Computed values

Y5GaSe5 (space group C2/m) by hybrid DFT (HSE06) → calculated bandgap 0.00 eV
LaAu9Sn2 (space group R-3m) by DFT (r2SCAN) → calculated bandgap 0.00 eV